DFT results

Crystal & Space group & Method & Remark & Result \\
\hline
Sc2SeS2 & No. 12 & HSE06 hybrid DFT & - & computed minimum direct energy gap 1.96 eV \\
Sn3Te2S10 & No. 12 & r2SCAN+rVV10 & - & computed minimum direct energy gap 1.37 eV \\
Cu3O2(O2) & No. 2 & HSE06 hybrid DFT & - & computed minimum direct energy gap 2.74 eV; ρ_calc 5.91 g/cm^3; energy above the lowest-energy combination of other phases 139 meV/atom \\
BaY2Te4 & Cm & HSE06 hybrid DFT & - & computed minimum direct energy gap 1.55 eV; bandgap calculated with spin–orbit coupling (SOC) 1.35 eV \\
Be4Sn5As4 & No. 216 & HSE06 hybrid DFT & - & computed minimum direct energy gap 1.87 eV; bandgap calculated with spin–orbit coupling (SOC) 1.77 eV \\
La3InO6 & No. 148 & HSE06 hybrid DFT & - & computed minimum direct energy gap 5.05 eV; bandgap calculated with spin–orbit coupling (SOC) 4.95 eV \\
P3O7 & No. 62 & HSE06 hybrid DFT & - & computed minimum direct energy gap 6.67 eV \\
Ba3Sm4O9 & No. 167 & r2SCANh & 4f levels left out & computed minimum direct energy gap 5.04 eV; bandgap calculated with spin–orbit coupling (SOC) 4.94 eV \\
MgBeTe2 & Pmn21 & r2SCAN+rVV10 & - & computed minimum direct energy gap 1.23 eV \\
SiB2CS2 & P3m1 & HSE06 hybrid DFT & - & computed minimum direct energy gap 3.72 eV \\
ZnSnWSe5 & No. 5 & r2SCAN+rVV10 & - & computed minimum direct energy gap 0.75 eV \\
SnGe2O5 & P-3 & r2SCAN+rVV10 & - & computed minimum direct energy gap 1.58 eV \\